First-principles data

MgBeZnTe3(11-20) surface (space group P3m1, no. 156), 6.4 Å slab | r2SCAN meta-GGA | CBM depth below vacuum 3.57 eV
Cd5HgSbSe5 (space group R3, no. 146), close dopant pair | r2SCAN meta-GGA | pair interaction energy (negative = attractive) -0.816 eV
UCu4Al8 (space group I4/mmm, no. 139), iron dopant on a copper site (Fe_{Cu}), sublattice concentration 1/8 | DFT (PBEsol) (remark: doubtful) | mean density of states in a window of roughly ±0.4 eV centred on E_F 0.697 states/eV per atom | spin polarization near the Fermi level 51.39 % | total magnetic moment per cell 4.73 Bohr magnetons | highest spin moment of any atom 2.064 Bohr magnetons
dihafnium silicide (space group I4/mcm, no. 140), gallium dopant on a hafnium site (Ga_{Hf}), sublattice concentration 1/16 | r2SCAN meta-GGA | unit-cell edge length a 6.557 angstrom | unit cell dimension c 5.137 angstrom | average bond length at the dopant site (15 nearest neighbors) 3.174 angstrom | change in average atomic volume -0.669 %
Sb2CrS6 (space group P-1, no. 2), selenium dopant on a sulfur site (Se_{S}) (next to 1 Cr and 2 Sb), sublattice concentration 1/24 | PET-OMat-S (machine-learned potential) (remark: doubtful: it includes the strain energy of another functional's geometry) | ΔE_sub 0.11 eV
TlSnCl3 (space group R3c), S substituting for Cl, 1 in 18 | AM05 (remark: doubtful: it includes the strain energy of another functional's geometry) | ΔE_sub 1.86 eV
Mg4Ga2N(110) surface (space group I41/amd, no. 141), 7.5 Å slab | DFT-LDA | work function 3.79 eV
MnBiS2Br (space group C2/m, no. 12), neutral manganese vacancy (V_{Mn}) (next to 4 Br and 2 S), supercell size: 30 atoms, reference: pure elements | r2SCAN meta-GGA (remark: not the ground state) | E_form 3.20 eV
rhombohedral perovskite lanthanum gallate, chromium dopant on a gallium site (Cr_{Ga}), sublattice concentration 1/8 | r2SCAN+rVV10 | ΔE_sub -1.02 eV
Ru2Ni3Al5(100) surface (space group Cmmm, no. 65), 8.1 Å slab | r2SCAN+rVV10 | calculated band gap E_g 0.00 eV
6H-zinc sulfide, zirconium dopant on a zinc site (Zr_{Zn}) (site 3 of 3), sublattice concentration 1/18 | RS-DDH | calculated maximum bandgap in the neighbourhood of the Fermi energy 2.466 eV | calculated E_LUMO − E_HOMO 0.648 eV [measured: undoped ZnS (6H, P63mc): band gap = 3.84 eV]
InGa2P3 (space group Pmn21), Ge substituting for P (next to 1 Ga and 3 In), 1 in 12 | PET-MAD-S 1.6 (machine-learned potential) | ΔE_sub 1.65 eV